compound & symmetry & system & method & result \\
\hline
tetragonal NiCo$_{2}$Si$_{6}$ & I4/mmm & - & WC & density of states within about 0.2 eV of the Fermi energy 0.256 states/eV per atom \\
NiAs-type MoN & - & +4.5% biaxial strain in the (0001) plane, other dimensions held & vdW-DF-cx & density of states within about 0.2 eV of the Fermi energy 0.544 states/eV per atom; ⟨v$_{F}$⟩ 6.094 10⁵ m/s \\